r²SCAN predicts that normal Si-Si bond near the interface between Si(001) and SiO2 (0.2 Å into the amorphous SiO2 from interface 2, total charge 0, reaction: Si-Si + HCl → Si-Cl + H-Si) (remark: one path at one site in one model; an end point may not be fully relaxed; the path dips below its end; not checked against measurements) has a final-state energy relative to the isolated neutral site and gas-phase HCl of 1.96 eV.

r2SCAN+rVV10 predicts that an ordinary bond between two C atoms close to where SiO2 meets the polar faces of 4H-SiC (interface model 4) (1.1 Å into the 4H-SiC from interface 1, the Si face, (0001), of 4H-SiC against SiO2, total charge 0, reaction: C-C + HCl → C-Cl + H-C) (remark: one path at one site in one model; the end is hardly a minimum; not checked against measurements) has a final-state energy relative to the isolated neutral site and gas-phase HCl of 4.98 eV.